With r²SCAN+rVV10, we obtain for Y2HfS5 in Pnma a formation energy of -2.2 eV/atom. Calculations on TiVS2 in #164 with DFT-r2SCAN yield a formation energy of -1.4 eV/atom.